Simulation summary

PBEsol gives Co2Ni3Ag (space group P4/mmm) a lowest zone-center optical phonon frequency (negative if imaginary) of 89.86 cm-1.